[r2SCAN+U+rVV10, without spin-orbit coupling, at 300 K] NbMoO4 in Cmmm: electron density-of-states effective mass = 1.06 m0, m*_DOS,h = 3.42 m0